First-principles data

According to MACE-MPA-0 (machine-learned potential), AuNb4 (C2/m) has a ΔE_f of -0.04 eV/atom.